Compound & Space group & Method & Mean distance from the In site to its 4 nearest neighbours [Å] \\
\hline
CdAlInS2Te2 & C2, no. 5 & r2SCAN meta-GGA & 2.651 \\